First-principles data

compound	symmetry	method	remark	net spin moment [μB per atom]
GeV₂O₇	R3̄c	r²SCAN	-	0.00
KMnO₄	Pnma	r²SCAN	-	0.00
LaYCrO₆	P1	r²SCAN	-	0.00
Ca₂SiO₄	I4̄2d	r²SCAN	-	0.00
GeTeSe₄	P1	r2SCAN+rVV10	-	0.00
Sc₂SnO₅	Cc	r2SCAN+rVV10	-	0.00
VBrF₂	P4/mmm	r2SCAN+U	-	0.00
Mg₂Fe₂Tc₂O₉	P3̄c1	HSE06	-	0.00
Ti2GeO3	C2	r2SCAN+U	-	0.00
Sn₅Te₄	Cm	r2SCAN+rVV10	-	0.00
SrMnWO₆	P6₃22	r2SCAN+U	the magnetic order is undecided	0.00
Rb₂KP	F4̄3m	LAK	-	0.00
Gd2VO5	P21/c	r2SCAN+U	the magnetic order is undecided	0.75
NiSn2O5	P63/mmc	r2SCAN+U+rVV10	-	0.00
Co4Ni8Zn3Ga	Pm-3m	r²SCAN	-	0.67
TiGeMoS₄	P3m1	r2SCAN+rVV10	-	0.00